First-principles data

- trigonal C$_5$NbSi$_3$W in P3m1, trigonal, vanadium-for-niobium substitution, on 1 of 4 sublattice sites: DFT (PBEsol) D(E) averaged from about 0.4 eV below to about 0.4 eV above E$_F$ 0.318 states/eV per atom
- hexagonal AlBFe$_6$Ga in P$\bar{6}$, hexagonal: DFT (PBEsol) ρ 7.447 g/cm³, nearest-neighbor distance averaged over all atoms 2.245 Å, a 6.352 Å, c-axis lattice parameter 2.825 Å, average distance from Al to its 9 nearest neighbors 2.467 Å, average distance from Ga to its 9 nearest neighbors 2.466 Å
- trigonal PtS$_3$Se$_3$Sn$_2$ in P3m1, trigonal: HISS calculated maximum bandgap in the neighbourhood of the Fermi energy 1.122 eV, calculated energy gap between occupied and unoccupied states 1.122 eV
- rhombohedral Au$_2$Ba$_6$PtZn in R3, rhombohedral, point defect V$_{\mathrm{Au}}^{0}$ (next to 1 Zn), 30-atom host supercell, chemical potentials taken from the elemental phases: PET-OMat-S (machine-learned potential) ΔE$_f$ 1.41 eV